first transition state in the aqueous cleavage of the Si-As bond of SiH2(OH)-AsH2 (a cluster model of arsenic-doped silicon) by HF2⁻, 3 further explicit waters, etchant at 1 mol/L, associative path; at this point: Si-F forms | ωB97M-V/SMD//B3LYP-D4 | WBI of the Si–As bond to the leaving group: 0.93 | partial charge on the central Si from IAO population analysis: 0.99 e | q_IAO(leaving As): -0.13 e | WBI of the forming Si–F bond: 0.20
the first transition state in the aqueous cleavage of the Si-As bond of Si(OH)3-AsH2 (a cluster model of arsenic-doped silicon) by HF, 3 further explicit waters, etchant at 1 mol/L, associative path; at this point: Si-F forms | ωB97M-V/SMD//B3LYP-D4 | WBI of the Si–As bond to the leaving group: 0.88 | partial charge on the central Si from IAO population analysis: 1.62 e | q_IAO(leaving As): -0.13 e | WBI of the forming Si–F bond: 0.19
first transition state in the aqueous cleavage of the Si-As bond of SiH2(OH)-AsH2 (a cluster model of arsenic-doped silicon) by F⁻, 3 further explicit waters, etchant at 1 mol/L, associative path; at this point: Si-F forms | ωB97M-V/SMD//B3LYP-D4 | WBI of the Si–As bond to the leaving group: 0.92 | partial charge on the central Si from IAO population analysis: 1.00 e | q_IAO(leaving As): -0.14 e | WBI of the forming Si–F bond: 0.17
first intermediate in the aqueous cleavage of the Si-As bond of SiH2(OH)-AsH2 (a cluster model of arsenic-doped silicon) by F⁻, 3 further explicit waters, etchant at 1 mol/L, associative path; at this point: adduct | ωB97M-V/SMD//B3LYP-D4 | WBI of the Si–As bond to the leaving group: 0.70 | partial charge on the central Si from IAO population analysis: 1.16 e | q_IAO(leaving As): -0.35 e | Wiberg bond order (WBO) of the new silicon–fluorine bond: 0.41